DFT results

[r2SCAN+rVV10//rev-vdW-DF2] adsorbed SiH3 layer on the Si-terminated (021) surface of C49-phase TiSi2 (lattice constants a < c < b), supercell area of 1.36 nm² (remark: not checked against measurements; the surface itself rearranges): mean reaction energy per adsorbate for forming the adlayer from SiH4(g) and H2(g), at 8.1 nm⁻² = -0.39 eV